Calculated properties

At the LDA level, NbBi<sub>2</sub>CaO<sub>6</sub> [R3, no. 146] shows an enthalpy of formation of -2.3 eV per atom. According to HSE06+BSE, tetragonal SrSnO3 [I4/mcm] (-3.6% uniaxial strain along [110], other dimensions held) has a 589 nm reflectivity of 11.23 % and a n at 589 nm of 2.008. According to HSE06, Mg<sub>2</sub>BaO<sub>3</sub> [Immm, no. 71] has an enthalpy of formation of -2.7 eV per atom. At the SevenNet-0 (machine-learned potential) level, NbZrCN [Pmma, no. 51] ((001) in-plane biaxial strain of -0.5%) shows a total energy per atom referenced to zero strain of 0.831 meV per atom and a ⟨σ<sub>∥</sub>⟩ (tension positive) of -2.228 GPa. At the r²SCAN level, a freestanding sheet of ScGeBiTe<sub>4</sub> (strained +0.75% along both in-plane axes) (remark: doubtful) shows an ionization potential of 6.1 eV. At the PBEsol level, WIr2Co [Ama2] (remark: without LO-TO splitting) shows a highest Γ-point phonon frequency of 234 1/cm. At the PBEsol level, TaCo2 [Fd-3m] (spins ferromagnetic) shows a net magnetic moment μ of 0.2 μ_B/atom. At the vdW-DF level, YGaO3 [P4mm] (on the lattice of BiGaO3) shows a calculated direct band gap of 3.521 eV. At the PET-MAD-S 1.6 (machine-learned potential) level, Pt<sub>6</sub>TiIn [P4/mmm, no. 123] shows a G<sub>VRH</sub> of 77.90 GPa, an E<sub>Hill</sub> of 204.2 GPa, a C<sub>11</sub> of 270.9 GPa, a C<sub>12</sub> of 134.8 GPa, a C<sub>13</sub> of 134.7 GPa and a C<sub>33</sub> of 265.6 GPa. At the N12 level, In<sub>3</sub>Ni<sub>5</sub> [Cmmm, no. 65] shows a D(E) averaged from about 0.2 eV below to about 0.2 eV above E<sub>F</sub> of 0.573 states/eV per atom. At the PET-OMat-S (machine-learned potential) level, HfTi2C2 [P3m1] (at 10 GPa) shows a volume of 13 A^3/atom. According to PBEsol, CoMoWTi [Imm2, no. 44] (-0.5% uniaxial deformation along [010]) has a distance from tungsten to the furthest atom in its first coordination sphere of 3.142 Å and an average lateral strain of 0.165 %. According to optB86b-vdW, In<sub>3</sub>Pt<sub>2</sub> [P-3m1, no. 164] (-3% uniaxial deformation along [0001]) has a D(E) averaged from about 0.2 eV below to about 0.2 eV above E<sub>F</sub> of 0.252 states/eV per atom. According to r²SCAN+D3(BJ), C<sub>16</sub>H<sub>22</sub>Se<sub>8</sub> [P-1, no. 2] (remark: without LO-TO splitting) has a highest Γ-point phonon frequency of 3132 1/cm. At the rSCAN level, Pt7Sb [Fm-3m] shows a D(E) averaged from about 0.2 eV below to about 0.2 eV above E<sub>F</sub> of 1.050 states/eV per atom. At the PBEsol level, Co<sub>6</sub>FePd [Cmmm, no. 65] shows a volume of 11 A^3/atom.